Calculated properties

According to r2SCAN, an O atom (neighbours Zn at 1.89 Å (which has 3 O), Zn at 1.96 Å (4 O), In at 2.08 Å (3 O); 4.04 Å from the defect) at an O vacancy (charge +1; the missing O was bonded to 2 In and 1 Zn; nearest metals In at 2.1 Å, Zn at 2.5 Å, In at 2.5 Å, Ga at 3.1 Å and Ga at 3.6 Å) in amorphous InGaZnO4 of low density (4.75 g/cm³) (remark: not checked against measurements; a learned potential made the glass; this form is never the stable one in HSE06) has an oxygen-17 isotropic hyperfine coupling (HFC) of -53.9 MHz, a ¹⁷O hyperfine coupling Axx (smallest-magnitude principal value) of -42.3 MHz, a ¹⁷O hyperfine tensor eigenvalue of second-largest magnitude of -42.4 MHz and a ¹⁷O hyperfine principal value (largest in magnitude) of -76.9 MHz.